When the (001) surface of PbO2 (Pnma, #62) (8.5 Å film) is calculated with HSE06 (remark: doubtful: the cells may differ in a second way, such as a distortion that only some of them made, so their differences needn't come from the stated change), the electron affinity is 7.7 eV. When the (110) surface of IrGe2 (Fm-3m, #225) (4.2 Å film) is calculated with r2SCAN+SOC (remark: doubtful: it includes the strain energy of another functional's geometry), the surface energy is 1.1 J/m². When B substituting for C (site 1 of 3) in Si4C3Ge (Pmn21) (1 in 12) is calculated with GGA-PBEsol, the density of states within about 0.4 eV of the Fermi level is 0.110 states/eV per atom. When a neutral antimony antisite on the magnesium site (site 2 of 2) in Mg2ScSbO6 (R3, #146) (40-atom cell, from the pure elements) is calculated with r2SCAN+rVV10, the formation energy is 7.8 eV. When the (11-20) surface of LuBiO3 (R3c, #161) (5.9 Å film) is calculated with PET-MAD-S 1.6+D3(BJ) (machine-learned potential), the surface energy is 1.0 J/m². When substitutional chlorine on the fluorine site in NaLi2MoF6 (R-3, #148) (1 in 24) is calculated with r2SCAN+D3(BJ), the computed widest gap near the Fermi level is 2.932 eV and the computed gap between filled and empty levels is 2.932 eV. When SrMgZn (P-6m2, #187) is calculated with GGA-PBEsol (remark: without LO-TO splitting), the highest zone-center phonon frequency is 217 cm⁻¹. When a neutral vacancy on the hafnium sublattice in HfNbNiSi2 (C2/m, #12) (30-atom cell) is calculated with OFR2, the density of states within about 0.4 eV of the Fermi level is 0.503 states/eV per atom. When the (110) surface of Ti4FePd3 (P4/mmm, #123) (8.0 Å film) is calculated with HSE06, the computed band gap is 0.0 eV. When a neutral gallium antisite on the copper site in Cu2MnGaSe4 (I-42m, #121) (32-atom cell, from the pure elements) is calculated with r2SCAN+rVV10 (remark: doubtful: it includes the strain energy of another functional's geometry), the formation energy is -1.2 eV. When a neutral tin antisite on the niobium site in L21 NbNi2Sn (32-atom cell) is calculated with r²SCAN, the mean outward shift of the defect site's first shell of neighbours is 0.000 Å and the largest shift of a host atom is 0.058 Å. When the (101) surface of LaPdBi2 (P4/nmm, #129) (8.4 Å film) is calculated with r²SCAN, the work function is 4.2 eV. We ran HSE06 on the (001) surface of Nb2Pt3 (Immm, #71) (7.1 Å film) and found that its computed band gap is 0.0 eV. When Y substituting for Ta in Ta2GaC MAX phase (P63/mmc) (1 in 16) is calculated with optPBE-vdW, the substitution energy is 0.1 eV. We ran LDA on In4AlPAs4 (I-4m2) (remark: doubtful: it includes the strain energy of another functional's geometry) and found that its formation energy is -0.2 eV per atom. When Bi substituting for Sn (site 3 of 3) in Sn5Se7 (C2/m) (6.67% Bi) is calculated with r²SCAN, the lattice constant a is 13.36 Å, the lattice constant b is 4.044 Å, the lattice constant c is 12.66 Å, the mean distance from the doped site to its 3 nearest neighbours is 2.784 Å and the change in volume per atom is -0.377 %.